| crystal | space group | functional | most intense Raman peak [cm⁻¹] | % of total integrated Raman intensity in the dominant peak | absolute Raman scattering efficiency of the strongest line [×10⁻⁹ per cm per sr] | sum of the scattering efficiencies of all Raman lines [×10⁻⁹ per cm per sr] | isotropic average of the electronic dielectric tensor |
|---|---|---|---|---|---|---|---|
| tetragonal BiCu2GaSe4 | I-42m, tetragonal | r2SCAN+rVV10 and r2SCAN | 171 | 36 | 9500 | 27000 | 10.67 |
| monoclinic Zn4V2O9 | P21, monoclinic | r2SCAN | 882 | 10 | 170 | 1800 | 4.27 |